Formula	Symmetry	System	Method	Remark	Result
CuBi<sub>2</sub>MnO<sub>6</sub>	C2/m	-	PBEsol+DMFT	not the ground state	largest lasting moment of a d shell in the paramagnet 2.952 μB; largest instantaneous moment of a d shell 3.149 μB
Ti<sub>2</sub>Ir<sub>2</sub>NiCuAl<sub>2</sub>	P-4m2	-	DFT (PBEsol)	-	density of states within about 0.2 eV of the Fermi level 0.770 states/eV per atom; shear modulus (Hill average) 58.28 GPa; Young's modulus (Hill average) 159.6 GPa; elastic constant C11 321.8 GPa; elastic constant C12 99.16 GPa; elastic constant C13 190.1 GPa
LuAl<sub>2</sub>GaN<sub>4</sub>	Pmm2	-	DFT (PBEsol)	-	computed band gap 2.18 eV
RbNaLiP	R3m	on the lattice of RbNaLiAs	HSE12s	-	computed band gap 0.61 eV
CsKWO<sub>2</sub>F<sub>4</sub>	Cm	+1.5% biaxial strain in the (001) plane	DFT (r2SCAN)	-	computed smallest direct gap 3.393 eV
HfZrN2	I41/amd	-	DFT (r2SCAN)	-	lattice constant a 4.555 Å; lattice constant c 9.120 Å; density 10.45 g/cm³; mean distance to the nearest neighbour 2.252 Å
Ba2Se2S	Cmc21	-	hybrid DFT (HSE06)	doubtful: it includes the strain energy of another functional's geometry	energy of mixing from Ba2Se3 and Ba2S3 in the Cmc21 structure -23.05 meV/atom
Al5PAs3Sb	Imm2	-	AK13	doubtful	mean electron effective mass 0.44 electron masses
Pb<sub>4</sub>GeSn<sub>3</sub>	Cm	-	hybrid DFT (HSE06)	without LO-TO splitting	highest zone-center phonon frequency 189 cm⁻¹
La<sub>4</sub>Mg<sub>3</sub>Ga	R-3m	-1.5% uniaxial strain along [1-100]	DFT (r2SCAN)	-	lattice constant a 5.482 Å; lattice constant c 27.24 Å; density 4.856 g/cm³; mean distance to the nearest neighbour 3.293 Å; shortest distance from Mg to its first shell of neighbours 3.272 Å; longest distance from Mg to its first shell of neighbours 4.026 Å
BaSnTeO6	P-6c2	-	vdW-DF2	-	computed band gap 2.01 eV
InAlPAs	Pmm2	-	rSCAN	-	volume 24.1 Å³ per atom
LiSr<sub>2</sub>AgO<sub>4</sub>	P4/mmm	-	DFT (r2SCAN)	-	mean electron effective mass 1.02 electron masses
zinc-blende SiGe	-	-1% biaxial strain in the (110) plane	AM05	-	energy relative to the unstrained cell 2.598 meV/atom; mean in-plane stress, positive in tension -1.898 GPa
Li<sub>2</sub>HgSiSe<sub>2</sub>Te<sub>2</sub>	Fmm2	-	PET-MAD-S 1.6 (machine-learned potential)	without LO-TO splitting	highest zone-center phonon frequency 399 cm⁻¹
NiAl	P2<sub>1</sub>3	-	DFT (PBEsol)	without LO-TO splitting	highest zone-center phonon frequency 397 cm⁻¹